Sr2Au2Ga [C2/c]; DFT-r2SCAN; absolute value of the nuclear quadrupole coupling constant of gallium 4.21 MHz; position of the highest-frequency peak in the gallium NQR spectrum 2.33 MHz
BaSrGaGeN [#11]; r²SCAN+rVV10; absolute value of the nuclear quadrupole coupling constant of nitrogen 1.17 MHz; position of the highest-frequency peak in the nitrogen NQR spectrum 1.08 MHz
Fr3HI2 [P-3m1]; r²SCAN+rVV10; absolute value of the nuclear quadrupole coupling constant of iodine 58.9 MHz; position of the highest-frequency peak in the iodine NQR spectrum 17.7 MHz
ZrAs2O7 [C2/c]; DFT-r2SCAN; absolute value of the nuclear quadrupole coupling constant of arsenic 76.0 MHz; position of the highest-frequency peak in the arsenic NQR spectrum 38.1 MHz
Cs2La2CeSe6 [#12]; r²SCAN+rVV10; absolute value of the nuclear quadrupole coupling constant of lanthanum 28.6 MHz; position of the highest-frequency peak in the lanthanum NQR spectrum 6.12 MHz; Ce-site V_zz 4.95 ×10²¹ V/m²; EFG asymmetry parameter η at the Ce site 0.15
Rb2Pu2ZrS6 [#12]; r²SCAN+rVV10; absolute value of the nuclear quadrupole coupling constant of zirconium 4.42 MHz; position of the highest-frequency peak in the zirconium NQR spectrum 1.32 MHz
SrScO(BO3) [Pnma]; DFT-r2SCAN; absolute value of the nuclear quadrupole coupling constant of scandium 26.9 MHz; position of the highest-frequency peak in the scandium NQR spectrum 5.75 MHz; B-site V_zz 2.71 ×10²¹ V/m²; EFG asymmetry parameter η at the B site 0.15; absolute value of the nuclear quadrupole coupling constant of boron 2.66 MHz; position of the highest-frequency peak in the boron NQR spectrum 1.33 MHz
Ca2Os2I [P63/mmc]; r²SCAN+rVV10; absolute value of the nuclear quadrupole coupling constant of iodine 131 MHz; position of the highest-frequency peak in the iodine NQR spectrum 39.4 MHz
Ba3SrSb2O9 [P-3m1]; DFT-r2SCAN; absolute value of the nuclear quadrupole coupling constant of antimony 110 MHz; position of the highest-frequency peak in the antimony NQR spectrum 33.1 MHz
C6H4N10S2Zn [C2/c]; r²SCAN+rVV10; absolute value of the nuclear quadrupole coupling constant of sulfur 33.5 MHz; position of the highest-frequency peak in the sulfur NQR spectrum 16.8 MHz
CsLiGd2S4 [#63]; r²SCAN+rVV10; absolute value of the nuclear quadrupole coupling constant of lithium 0.080 MHz; position of the highest-frequency peak in the lithium NQR spectrum 0.041 MHz; Gd-site V_zz 3.99 ×10²¹ V/m²; EFG asymmetry parameter η at the Gd site 0.64; absolute value of the nuclear quadrupole coupling constant of gadolinium 122 MHz; position of the highest-frequency peak in the gadolinium NQR spectrum 65.2 MHz
RbK2SeF [P4/mmm]; r²SCAN+rVV10; absolute value of the nuclear quadrupole coupling constant of potassium 3.95 MHz; position of the highest-frequency peak in the potassium NQR spectrum 1.98 MHz; Se-site V_zz 4.16 ×10²¹ V/m²; EFG asymmetry parameter η at the Se site 0.00; F-site V_zz -1.10 ×10²¹ V/m²; EFG asymmetry parameter η at the F site 0.00
HfCr2Ga4 [I4/mmm]; DFT-r2SCAN; absolute value of the nuclear quadrupole coupling constant of chromium 5.90 MHz; position of the highest-frequency peak in the chromium NQR spectrum 2.95 MHz; Ga-site V_zz 3.91 ×10²¹ V/m²; EFG asymmetry parameter η at the Ga site 0.03; absolute value of the nuclear quadrupole coupling constant of gallium 16.2 MHz; position of the highest-frequency peak in the gallium NQR spectrum 8.09 MHz
C13H10ClNO2 [#2]; r²SCAN+rVV10; absolute value of the nuclear quadrupole coupling constant of chlorine 68.4 MHz; position of the highest-frequency peak in the chlorine NQR spectrum 34.2 MHz
CsSrMn2I8 [P-3]; r²SCAN+U+rVV10; absolute value of the nuclear quadrupole coupling constant of strontium 12.9 MHz; position of the highest-frequency peak in the strontium NQR spectrum 2.15 MHz; Mn-site V_zz -0.83 ×10²¹ V/m²; EFG asymmetry parameter η at the Mn site 0.00; absolute value of the nuclear quadrupole coupling constant of manganese 6.65 MHz; position of the highest-frequency peak in the manganese NQR spectrum 2.00 MHz
HfTiNb2C4 [#10]; DFT-r2SCAN; absolute value of the nuclear quadrupole coupling constant of titanium 4.83 MHz; position of the highest-frequency peak in the titanium NQR spectrum 0.944 MHz
Y6Ge2SbTe3 [C2/m]; r²SCAN+rVV10; absolute value of the nuclear quadrupole coupling constant of antimony 21.9 MHz; position of the highest-frequency peak in the antimony NQR spectrum 6.23 MHz
SrCu2InS4 [#121]; DFT-r2SCAN; absolute value of the nuclear quadrupole coupling constant of copper 15.6 MHz; position of the highest-frequency peak in the copper NQR spectrum 7.78 MHz; In-site V_zz -3.19 ×10²¹ V/m²; EFG asymmetry parameter η at the In site 0.00; absolute value of the nuclear quadrupole coupling constant of indium 59.5 MHz; position of the highest-frequency peak in the indium NQR spectrum 9.92 MHz
CaPd4Ga2 [P42/mnm]; DFT-r2SCAN; absolute value of the nuclear quadrupole coupling constant of palladium 82.3 MHz; position of the highest-frequency peak in the palladium NQR spectrum 24.1 MHz; Ga-site V_zz 6.51 ×10²¹ V/m²; EFG asymmetry parameter η at the Ga site 0.09; absolute value of the nuclear quadrupole coupling constant of gallium 26.9 MHz; position of the highest-frequency peak in the gallium NQR spectrum 13.5 MHz
HfZrS [C2/m]; DFT-r2SCAN; absolute value of the nuclear quadrupole coupling constant of zirconium 4.38 MHz; position of the highest-frequency peak in the zirconium NQR spectrum 1.25 MHz; S-site V_zz 0.05 ×10²¹ V/m²; EFG asymmetry parameter η at the S site 0.84; absolute value of the nuclear quadrupole coupling constant of sulfur 0.079 MHz; position of the highest-frequency peak in the sulfur NQR spectrum 0.044 MHz
KCaRhCl6 [P-31c]; r²SCAN+rVV10; absolute value of the nuclear quadrupole coupling constant of chlorine 36.0 MHz; position of the highest-frequency peak in the chlorine NQR spectrum 18.2 MHz
MgZn11Al [#12]; DFT-r2SCAN; absolute value of the nuclear quadrupole coupling constant of aluminum 1.92 MHz; position of the highest-frequency peak in the aluminum NQR spectrum 0.573 MHz
Rb4K2BiAs [#187]; r²SCAN+rVV10; absolute value of the nuclear quadrupole coupling constant of arsenic 1.69 MHz; position of the highest-frequency peak in the arsenic NQR spectrum 0.845 MHz
Zr4CuZn [#123]; DFT-r2SCAN; absolute value of the nuclear quadrupole coupling constant of zinc 2.41 MHz; position of the highest-frequency peak in the zinc NQR spectrum 0.723 MHz